- Nb₂MoRh (001) surface (space group #123), outermost layer Rh, subsurface Nb and, on the other side, outermost layer Nb, subsurface Mo: DFT (r2SCAN) mean surface energy 2.27 J/m², mean tensile surface stress averaged over directions 1.6 N/m
- YHf₂Sn (110) surface (space group #63), outermost layer Y, subsurface Hf and, on the other side, outermost layer Sn, subsurface Hf: DFT (r2SCAN) mean surface energy 1.78 J/m², mean tensile surface stress averaged over directions 1.4 N/m
- SrNi2F6 (space group P-31m), (10-10) surface, ending in SrF2 over Ni and, on the other side, ending in Ni over 2 F: r2SCAN+U mean surface energy 0.88 J/m², filled surface states above valence top 0.20 eV, empty surface states below conduction bottom 1.01 eV, mean tensile surface stress averaged over directions -0.1 N/m
- Mn₃FeSi₄ (011̄2) surface (space group #146), outermost layer a half layer of Si, subsurface MnSi and Mn and, on the other side, outermost layer a half layer of Si, subsurface Si, MnSi and Fe: DFT (r2SCAN) mean surface energy 1.94 J/m², mean tensile surface stress averaged over directions 0.9 N/m
- Ag₂HgSnTe₂Se₂ (010) surface (space group #42), outermost layer HgSnSe₂, subsurface Ag₂Te₂ and, on the other side, outermost layer Ag₂Te₂, subsurface HgSnSe₂: r2SCAN+rVV10 mean surface energy 0.44 J/m², mean tensile surface stress averaged over directions 0.9 N/m
- Mg₅Al₇O₁₆ (100) surface (space group #10), outermost layer 2 O, subsurface 2 Al and, on the other side, outermost layer Mg₂Al₂O₄, subsurface 2 O and MgAl: DFT (r2SCAN) mean surface energy 1.92 J/m², mean tensile surface stress averaged over directions -0.6 N/m
- ScNi₂Ga (100) surface (space group #225), outermost layer 2 Ni, subsurface ScGa and, on the other side, outermost layer ScGa, subsurface 2 Ni: DFT (r2SCAN) mean surface energy 1.96 J/m², mean tensile surface stress averaged over directions 2.8 N/m
- CdZn2S3 (space group Cc), (33-1) surface, ending in CdZn2S3 over CdZn2S3: DFT (r2SCAN) mean surface energy 0.51 J/m², mean tensile surface stress averaged over directions 0.2 N/m
- MgCd₇Te₈ (110) surface (space group #216), outermost layer MgCd₃Te₄, subsurface Cd₄Te₄ and, on the other side, outermost layer Cd₄Te₄, subsurface MgCd₃Te₄: r2SCAN+rVV10 mean surface energy 0.39 J/m², mean tensile surface stress averaged over directions 0.3 N/m
- Zr₂VFe₃ (0001) surface (space group #166), outermost layer Zr, subsurface V and, on the other side, outermost layer 3 Fe, subsurface Zr: DFT (r2SCAN) mean surface energy 2.41 J/m², mean tensile surface stress averaged over directions 0.5 N/m
- pentaniobium trisilicide (112) surface (space group #140), outermost layer Nb, subsurface 4 Si and, on the other side, outermost layer Si, subsurface 2 Nb: DFT (r2SCAN) mean surface energy 2.40 J/m², mean tensile surface stress averaged over directions 2.4 N/m
- Nd₂CdGe₂ (110) surface (space group #127), outermost layer Nd, subsurface 2 Cd and, on the other side, outermost layer Ge, subsurface Nd₂Ge₂: DFT (r2SCAN) mean surface energy 1.13 J/m², mean tensile surface stress averaged over directions 1.1 N/m
- Hf2AlGe3 (space group Amm2), (102) surface, ending in half a plane of Ge over Ge and Al and, on the other side, ending in half a plane of Ge over Ge and Hf: DFT (r2SCAN) mean surface energy 1.46 J/m², mean tensile surface stress averaged over directions 1.7 N/m
- HfTi₃C₄ (100) surface (space group #221), outermost layer Ti₂C₂, subsurface HfTiC₂ and, on the other side, outermost layer HfTiC₂, subsurface Ti₂C₂: DFT (r2SCAN) mean surface energy 1.75 J/m², mean tensile surface stress averaged over directions 3.4 N/m
- Cu₃GaAl₂Se₆ (001) surface (space group #5), outermost layer CuAlSe₂, subsurface CuAlSe₂ and CuAlSe₂ and, on the other side, outermost layer CuGaSe₂, subsurface CuAlSe₂ and CuGaSe₂: DFT (r2SCAN) mean surface energy 0.44 J/m², mean tensile surface stress averaged over directions 0.5 N/m
- Mg₂NiCu₃ (0001) surface (space group #166), outermost layer 3 Cu, subsurface Mg and, on the other side, outermost layer Mg, subsurface Ni: DFT (r2SCAN) mean surface energy 1.51 J/m², mean tensile surface stress averaged over directions 0.1 N/m
- YPd2B2C (space group I4/mmm), (001) surface, ending in YC over B and, on the other side, ending in B over 2 Pd: DFT (r2SCAN) mean surface energy 1.93 J/m², mean tensile surface stress averaged over directions 0.7 N/m
- ZrNb₂C₃ (101) surface (space group #71), outermost layer ZrC, subsurface NbC and, on the other side, outermost layer NbC, subsurface NbC: DFT (r2SCAN) mean surface energy 2.36 J/m², mean tensile surface stress averaged over directions 1.0 N/m
- Cu₂InBSe₄ (102) surface (space group #82), outermost layer Se, subsurface Cu₂InBSe₂: DFT (r2SCAN) mean surface energy 0.37 J/m², filled surface states above valence top 0.13 eV, mean tensile surface stress averaged over directions 0.4 N/m
- spinel Cu2GeO4 (space group I41/amd), (110) surface, ending in half a plane of Cu2O4 over Ge, Cu2O4, Ge, Cu2O4, Ge and Cu2O4: DFT (r2SCAN) mean surface energy 1.21 J/m², filled surface states above valence top 0.50 eV, empty surface states below conduction bottom 0.60 eV, mean tensile surface stress averaged over directions 1.9 N/m
- MgIr₂O₆ (001) surface (space group #136), outermost layer IrO₂, subsurface IrO₂ and, on the other side, outermost layer MgO₂, subsurface IrO₂: DFT (r2SCAN) mean surface energy 2.15 J/m², mean tensile surface stress averaged over directions -1.2 N/m
- stannite-type copper cadmium tin selenide (110) surface, outermost layer Cu₂Se₂, subsurface CdSnSe₂ and, on the other side, outermost layer CdSnSe₂, subsurface Cu₂Se₂: DFT (r2SCAN) mean surface energy 0.44 J/m², mean tensile surface stress averaged over directions 0.5 N/m
- MgZr₂N (0001) surface (space group #166), outermost layer Mg, subsurface Zr and, on the other side, outermost layer Zr, subsurface N: DFT (r2SCAN) mean surface energy 1.28 J/m², mean tensile surface stress averaged over directions 0.9 N/m
- LiFe6Ge4 (space group R-3m), (0001) surface, ending in LiGe2 over 3 Fe and, on the other side, ending in 3 Fe over Ge: DFT (r2SCAN) mean surface energy 1.36 J/m², mean tensile surface stress averaged over directions 1.4 N/m
- LaPd2In (space group P63/mmc), (10-10) surface, ending in LaPd2 over LaPd2 and, on the other side, ending in 2 In over LaPd2: DFT (r2SCAN) mean surface energy 1.20 J/m², mean tensile surface stress averaged over directions 1.2 N/m
- ScZn₂ (101̄1) surface (space group #194), outermost layer a half layer of ScZn, subsurface Zn and, on the other side, outermost layer a half layer of ScZn, subsurface Sc: DFT (r2SCAN) mean surface energy 1.51 J/m², mean tensile surface stress averaged over directions 1.1 N/m
- ScZr₂ (100) surface (space group #63), outermost layer Sc, subsurface Zr and, on the other side, outermost layer Zr, subsurface Zr: DFT (r2SCAN) mean surface energy 1.51 J/m², mean tensile surface stress averaged over directions 2.3 N/m
- Ba2SnSbSe5 (space group Cmc21), (001) surface, ending in Se over Sn and, on the other side, ending in Se over Sb and Se: r2SCAN+rVV10 mean surface energy 0.47 J/m², mean tensile surface stress averaged over directions 0.5 N/m
- La3Pt4 (space group R-3), (10-11) surface, ending in La over Pt and Pt and, on the other side, ending in La over Pt: DFT (r2SCAN) mean surface energy 1.17 J/m², mean tensile surface stress averaged over directions 1.1 N/m
- cesium 5-azidotetrazolate (111) surface (space group #19), outermost layer N (out of CsN₂), subsurface N (out of CN₂), N, a half layer of N, N, a half layer of N and N and, on the other side, outermost layer a half layer of N, subsurface a half layer of N, CN (out of CN₂), CsN (out of CsN₂) and 2 N: DFT (r2SCAN) mean surface energy 0.12 J/m², filled surface states above valence top 0.26 eV, mean tensile surface stress averaged over directions 0.0 N/m
- KEuCu₂Te₄ (101) surface (space group #99), outermost layer Te, subsurface Cu and, on the other side, outermost layer Te, subsurface Te and Cu: r2SCAN+rVV10 mean surface energy 0.45 J/m², mean tensile surface stress averaged over directions 0.8 N/m
- HoPt₂ (110) surface (space group #227), outermost layer Pt, subsurface HoPt and, on the other side, outermost layer HoPt, subsurface Pt: DFT (r2SCAN) mean surface energy 1.60 J/m², mean tensile surface stress averaged over directions 0.1 N/m